First-principles data

Within r2SCAN meta-GGA, orthorhombic Co1 Ga2 Ti1(001) surface (space group No. 63) (9.2 Å thick) is found to have a mean NN distance of 2.412 angstrom, a geometric slab thickness excluding atomic radii of 8.598 angstrom and a shortest nearest-neighbor distance of 2.356 angstrom. Within HSE06 hybrid DFT, a neutral native P interstitial in tetragonal Al3 In1 P4 (space group No. 115) (64-atom simulation cell) is found to have a calculated width of the largest electronic gap close to EF of 1.759 eV and a calculated energy gap between occupied and unoccupied states of 0.000 eV. Within HSE06 hybrid DFT, a neutral Na monovacancy in a sheet of Cl4 Na1 O1 Ta1 (28-atom supercell, referenced to the pure elements) (remark: doubtful: it includes the strain energy of another functional's geometry) is found to have a formation enthalpy of 5.3 eV. orthorhombic Ni1 O5 Ti2 (space group No. 63) was studied in r2SCAN+rVV10, where its maximum site-projected spin moment equals 1.663 μB.